Simulation summary

DFT (r2SCAN) gives bcc W Σ3 (112)[1-10] symmetric tilt grain boundary containing O solute (most stable interstitial site, one solute atom per 0.74 nm²) (remark: this method missed its lab check) a segregation energy from an interstitial site in bulk W (negative if bound) of -1.77 eV.